SnGe (space group Pmma), (001) face, film thickness: 12.3 Å, termination: H by DFT (PBE) (remark: doubtful: it includes the strain energy of another functional's geometry) => surface energy γ relative to the bulk crystal and gas-phase H₂ 0.815 J/m²
2H-SiC, (10-10) face, film thickness: 13.4 Å, termination: H by PBE+rVV10L (remark: doubtful: it includes the strain energy of another functional's geometry) => surface energy γ relative to the bulk crystal and gas-phase H₂ 0.158 J/m²
alpha-Sn, (111) face, film thickness: 15.1 Å, termination: H by PET-OMat-S (machine-learned potential) => surface energy γ relative to the bulk crystal and gas-phase H₂ 0.349 J/m²
GeSi₅ (space group P3m1), (11-20) face, film thickness: 7.8 Å, termination: H by PW91 (remark: doubtful: it includes the strain energy of another functional's geometry) => surface energy γ relative to the bulk crystal and gas-phase H₂ 0.041 J/m²
Si, (001) face, film thickness: 5.4 Å, termination: H by AM05 => surface energy γ relative to the bulk crystal and gas-phase H₂ 0.460 J/m²
Si3Ge2Sn (space group Imm2), (010) surface, 6.0 Å film, hydrogen-capped by MACE-MPA-0 (machine-learned potential) => surface energy γ relative to the bulk crystal and gas-phase H₂ 0.173 J/m²
Ge, (110) face, film thickness: 10.1 Å, termination: H by MACE-MPA-0 (machine-learned potential) => surface energy γ relative to the bulk crystal and gas-phase H₂ 0.346 J/m²
Si₃GeSn₂ (space group Imm2), (100) face, film thickness: 6.2 Å, termination: H by DFT-LDA (remark: doubtful: it includes the strain energy of another functional's geometry) => surface energy γ relative to the bulk crystal and gas-phase H₂ 0.210 J/m²
SnC (space group P6₃mc), (10-10) face, film thickness: 9.2 Å, termination: H by SevenNet-0 (machine-learned potential) => surface energy γ relative to the bulk crystal and gas-phase H₂ -0.077 J/m²
SnGeSi4 (space group Imm2), (010) surface, 8.1 Å film, hydrogen-capped by DFT-LDA (remark: doubtful: it includes the strain energy of another functional's geometry) => surface energy γ relative to the bulk crystal and gas-phase H₂ 0.156 J/m²
SnSi₂Ge₃ (space group P3m1), (11-20) face, film thickness: 4.1 Å, termination: H by DFT (PBEsol) => surface energy γ relative to the bulk crystal and gas-phase H₂ 0.250 J/m²
SnGe3 (space group R3m), (11-20) surface, 6.3 Å film, hydrogen-capped by PBE+D3 (remark: doubtful: it includes the strain energy of another functional's geometry) => surface energy γ relative to the bulk crystal and gas-phase H₂ 0.463 J/m²
Ge₃Si (space group P3m1), (11-20) face, film thickness: 5.9 Å, termination: H by DFT (PBEsol) => surface energy γ relative to the bulk crystal and gas-phase H₂ 0.309 J/m²
SnGeSi (space group Imm2), (100) face, film thickness: 6.2 Å, termination: H by DFT (PBEsol) => surface energy γ relative to the bulk crystal and gas-phase H₂ 0.300 J/m²
SiGe (space group P3m1), (11-20) face, film thickness: 7.9 Å, termination: H by DFT (PBE) => surface energy γ relative to the bulk crystal and gas-phase H₂ 0.210 J/m²
SnGe4Si (space group Imm2), (010) surface, 8.2 Å film, hydrogen-capped by PET-OMat-S (machine-learned potential) => surface energy γ relative to the bulk crystal and gas-phase H₂ 0.238 J/m²
Si2GeSn (space group R3m), (11-20) surface, 8.2 Å film, hydrogen-capped by MACE-MPA-0 (machine-learned potential) => surface energy γ relative to the bulk crystal and gas-phase H₂ 0.141 J/m²
SiGeC₂ (space group P-4m2), (100) face, film thickness: 4.7 Å, termination: H by PET-OMAD-S (machine-learned potential) => surface energy γ relative to the bulk crystal and gas-phase H₂ -0.224 J/m²
SiSn (space group P-6m2), (0001) surface, 21.1 Å film, hydrogen-capped by DFT (PBEsol) (remark: doubtful: it includes the strain energy of another functional's geometry) => surface energy γ relative to the bulk crystal and gas-phase H₂ 0.411 J/m²
SnSi2 (space group Imm2), (010) surface, 18.4 Å film, hydrogen-capped by PET-MAD-S 1.6 (machine-learned potential) => surface energy γ relative to the bulk crystal and gas-phase H₂ 0.409 J/m²